DFT results

Calculations on initially bare NiAl(110), after adsorbing 1.1 I per nm² (0.92 nm² cell) with r2SCAN+rVV10 (remark: from a provisional projection) yield a mean I-Ni ICOHP for added iodine bonded to 2 Ni of -1.01 eV and a mean ICOBI per I–Ni bond, added I with 2 Ni neighbours of 0.19.